First-principles data

We ran r2SCAN+rVV10 on a surface Ti atom (bonded to 4 O and 2 Cl; 2.6 Å below the surface's top heavy atom) of chlorinated rutile TiO2(110), with 2.6 terminal Cl and 2.6 bridging Cl per nm² and found that its length of the shortest titanium–oxygen bond is 1.83 angstrom, its longest Ti–O bond length is 2.01 angstrom, its length of the shortest titanium–chlorine bond is 2.47 angstrom and its longest Ti–Cl bond length is 2.50 angstrom.
We ran r2SCAN+rVV10 on a Ti atom (in Cl3H2HfO3Ti; bonded to 2 O and 3 Cl) of the adsorbed product of the step Hf-O-H* + TiCl4 → Hf-O-TiCl3* + HCl (earlier: HfCl4 binds at O-H and loses Cl as HCl, then H2O replaces the grafted group's Cl with OH, releasing HCl (three times)) on α-cristobalite SiO₂(101) slab with single (Q3) silanols at a coverage of 4.9 nm⁻² (at a coverage of 0.61/nm²) (remark: the product may have lower forms) and found that its length of the shortest titanium–oxygen bond is 1.78 angstrom, its longest Ti–O bond length is 2.15 angstrom, its length of the shortest titanium–chlorine bond is 2.20 angstrom, its longest Ti–Cl bond length is 2.29 angstrom and its height above the topmost non-hydrogen atom of the adsorbate-free surface is 2.5 angstrom.